{"compound": "CoSmGe", "space_group": "Pnma", "method": "DFT (r2SCAN)", "D_calc [g cm⁻³]": 8.42, "signed distance to the hull of all other phases (positive above) [meV/atom]": 59, "N(E_F) [per eV per atom]": 0.66}
{"compound": "ZrMoSi", "space_group": "Pnma", "method": "DFT-LDA", "D_calc [g cm⁻³]": 7.36, "signed distance to the hull of all other phases (positive above) [meV/atom]": -55, "N(E_F) [per eV per atom]": 0.47}
{"compound": "GaCoFe", "space_group": "P-3m1", "method": "DFT (r2SCAN)", "D_calc [g cm⁻³]": 8.54, "signed distance to the hull of all other phases (positive above) [meV/atom]": 75, "cohesive energy [eV atom⁻¹]": 4.21, "N(E_F) [per eV per atom]": 0.44}
{"compound": "Sn8Ge15RuO48", "space_group": "P1", "method": "DFT (r2SCAN)", "D_calc [g cm⁻³]": 5.00}
{"compound": "V5Se4S4", "space_group": "C2/m", "method": "r2SCAN+rVV10", "D_calc [g cm⁻³]": 4.85, "signed distance to the hull of all other phases (positive above) [meV/atom]": 6, "cohesive energy [eV atom⁻¹]": 4.78}
{"compound": "Ti3O", "space_group": "P312", "method": "DFT (r2SCAN)", "D_calc [g cm⁻³]": 4.90, "signed distance to the hull of all other phases (positive above) [meV/atom]": 10, "cohesive energy [eV atom⁻¹]": 5.74, "N(E_F) [per eV per atom]": 0.52}
{"compound": "CrTa2S6", "space_group": "C2/m", "method": "r2SCAN+rVV10", "D_calc [g cm⁻³]": 5.63, "signed distance to the hull of all other phases (positive above) [meV/atom]": 11, "cohesive energy [eV atom⁻¹]": 5.40, "N(E_F) [per eV per atom]": 0.26}
{"compound": "Ir2MgO6", "space_group": "P-31m", "method": "DFT (r2SCAN)", "D_calc [g cm⁻³]": 8.40, "signed distance to the hull of all other phases (positive above) [meV/atom]": 111, "cohesive energy [eV atom⁻¹]": 4.90}
{"compound": "3R-GaSe", "method": "vdW-DF3-opt2", "D_calc [g cm⁻³]": 4.99, "signed distance to the hull of all other phases (positive above) [meV/atom]": -67, "observed": "GaSe (hexagonal (lamellar)): density 5.01 g/cm³"}
{"compound": "SnPtY2", "space_group": "P2_1/m", "method": "DFT (r2SCAN)", "D_calc [g cm⁻³]": 8.13, "signed distance to the hull of all other phases (positive above) [meV/atom]": -2, "cohesive energy [eV atom⁻¹]": 5.42, "N(E_F) [per eV per atom]": 0.25}
{"compound": "Mg4TeS3", "space_group": "Pm-3m", "method": "DFT (r2SCAN)", "D_calc [g cm⁻³]": 3.33, "signed distance to the hull of all other phases (positive above) [meV/atom]": 143, "cohesive energy [eV atom⁻¹]": 3.63}
{"compound": "Pt5Se8", "space_group": "F-43m", "method": "DFT (r2SCAN)", "D_calc [g cm⁻³]": 9.25, "signed distance to the hull of all other phases (positive above) [meV/atom]": 54, "cohesive energy [eV atom⁻¹]": 4.12, "N(E_F) [per eV per atom]": 0.10}
{"compound": "CuPdHf", "space_group": "I4mm", "method": "DFT (r2SCAN)", "D_calc [g cm⁻³]": 12.13, "signed distance to the hull of all other phases (positive above) [meV/atom]": -14, "cohesive energy [eV atom⁻¹]": 5.33, "N(E_F) [per eV per atom]": 0.36}
{"compound": "AlAu3Cu4", "space_group": "Immm", "method": "DFT (r2SCAN)", "D_calc [g cm⁻³]": 12.84, "signed distance to the hull of all other phases (positive above) [meV/atom]": 14, "cohesive energy [eV atom⁻¹]": 3.82, "N(E_F) [per eV per atom]": 0.24}
{"compound": "CdI2-type HfS2", "method": "optB86b-vdW", "D_calc [g cm⁻³]": 6.08, "signed distance to the hull of all other phases (positive above) [meV/atom]": -68, "observed": "density 6 g/cm³ (hexagonal)"}
{"compound": "Ta54Be", "space_group": "P4/mmm", "system": "no spin", "method": "DFT (r2SCAN)", "D_calc [g cm⁻³]": 16.45, "cohesive energy [eV atom⁻¹]": 7.84, "N(E_F) [per eV per atom]": 1.164}
{"compound": "Nb4PtSr23O32", "space_group": "Amm2", "method": "DFT (r2SCAN)", "D_calc [g cm⁻³]": 4.94, "cohesive energy [eV atom⁻¹]": 5.63}
{"compound": "Sr7Bi16TiO48", "space_group": "C2/m", "method": "hybrid DFT (HSE06)", "D_calc [g cm⁻³]": 7.15, "signed distance to the hull of all other phases (positive above) [meV/atom]": 116}
{"compound": "ZrIn3", "space_group": "I4/mmm", "method": "DFT (r2SCAN)", "D_calc [g cm⁻³]": 8.08, "signed distance to the hull of all other phases (positive above) [meV/atom]": -7, "cohesive energy [eV atom⁻¹]": 3.56, "N(E_F) [per eV per atom]": 0.32}
{"compound": "SrFe2O9P2", "space_group": "Pnma", "method": "r2SCAN+U", "D_calc [g cm⁻³]": 3.83, "signed distance to the hull of all other phases (positive above) [meV/atom]": 10}
{"compound": "BiTmSr2O6", "space_group": "P2_1/c", "method": "DFT (r2SCAN)", "D_calc [g cm⁻³]": 7.40, "signed distance to the hull of all other phases (positive above) [meV/atom]": -53}
{"compound": "Nb5In", "space_group": "C2/m", "method": "DFT (r2SCAN)", "D_calc [g cm⁻³]": 8.64, "signed distance to the hull of all other phases (positive above) [meV/atom]": 71, "cohesive energy [eV atom⁻¹]": 5.75, "N(E_F) [per eV per atom]": 0.99}
{"compound": "Ca7Ce8Re8MnH48", "space_group": "F-43m", "method": "DFT (r2SCAN)", "D_calc [g cm⁻³]": 6.32, "signed distance to the hull of all other phases (positive above) [meV/atom]": -4, "cohesive energy [eV atom⁻¹]": 3.66}
{"compound": "chalcopyrite BeGeAs2", "method": "DFT (r2SCAN)", "D_calc [g cm⁻³]": 4.85, "signed distance to the hull of all other phases (positive above) [meV/atom]": -64}